Calculated properties

* ZrPtGe (No. 216): GGA-PBEsol me* 1.11 m0
* YLuTa2O8 (No. 5), (001) biaxial strain, ε∥ = +2.4%, ε⊥ = 0: r²SCAN me* 1.54 m0
* MgCdTe2 (No. 160), (0001)-plane biaxial strain: +0.75%: GGA-PBE me* 0.11 m0
* beta-sodium thioantimonate, under 0.5 GPa pressure: GLLB-SC me* 1.01 m0
* SnGeO4 (No. 113): DFT-LDA me* 0.17 m0
* BaSrZr2O6 (No. 38), +1.2% [001] uniaxial strain: AM05 me* 0.53 m0
* In2GeSiO7 (Cm), -0.75% biaxial strain in the (001) plane: DFT-LDA me* 0.30 m0
* MgZnSn4O10 (Amm2): r²SCAN me* 0.27 m0
* CdSn3O4 (No. 99): rev-vdW-DF2 me* 0.95 m0
* Ba2Zr6BCl17 (No. 87), (110)-plane biaxial strain: -1.2%: GGA-PBEsol me* 1.94 m0
* AgCuCl2 (P3m1), +2.4% biaxial strain in the (0001) plane: GFN1-xTB (tight binding) me* 0.70 m0
* cubic perovskite YAlO3 (Pm-3m): SCAN me* 0.47 m0
* Ba3SrO4 (Pm-3m): GGA-PBE me* 0.52 m0
* In4Se3S (Pm): DFT-LDA (remark: doubtful: the gap is so narrow that the bands may be inverted) me* 0.06 m0
* Mg3N2O8 (No. 14), +2% [001] uniaxial strain: PBE+D3 me* 0.49 m0
* LaPb2TaO6 (No. 12), (001)-plane biaxial strain: +1.2%: r²SCAN me* 0.37 m0
* GaZrTaO6 (No. 102), under 7.5 GPa pressure: GGA-PBE me* 0.88 m0
* SnSi4C5 (No. 119), (100) biaxial strain, ε∥ = +3%, ε⊥ = 0: DFT-LDA me* 0.30 m0
* hexagonal chromium disilicide, +1.2% [0001] uniaxial strain: GGA-PBE me* 0.85 m0; vs expt.: unstrained CrSi2 (C40, P6222): electron mass = 12 m_e (density-of-states)
* KLi3H8N4 (No. 82): DFT-LDA me* 0.54 m0
* SnCdO2 (No. 99), constrained to the SnZnO2 lattice: PBE+D3(BJ) me* 0.34 m0
* RbKBrI (No. 123), (001) biaxial strain, ε∥ = +3.6%, ε⊥ = 0: r²SCAN me* 0.39 m0
* B1 lead(II) selenide, (001)-plane biaxial strain: -1.6%: r²SCAN me* 0.14 m0; vs expt.: unstrained PbSe (Fm-3m): electron mass = 0.07 m_e (300 K)
* ScIn2GaN4 (No. 8), (001)-plane biaxial strain: -0.5%: GGA-PBEsol me* 0.14 m0
* Si3GeN4SeO (No. 1), (100) biaxial strain, ε∥ = +1.5%, ε⊥ = 0: GGA-PBE me* 0.43 m0
* CdZrO2Br2 (P4mm), at 2 GPa: PBE+D3(BJ) me* 0.38 m0
* Cd7SSe2Te4 (No. 8): GGA-PBE me* 0.05 m0
* Sc3Y2Al3N8 (No. 8), constrained to the Sc3In2Al3N8 lattice: GGA-PBE me* 0.48 m0
* CsBa2Br5 (No. 140): GGA-PBE me* 0.82 m0
* defect chalcopyrite zinc thiogallate: r²SCAN me* 0.25 m0
* potassium lutetium sulfide (No. 166): vdW-DF me* 0.56 m0
* MnS (R-3m), +3.6% biaxial strain in the (0001) plane: MS2 (remark: doubtful) me* 0.85 m0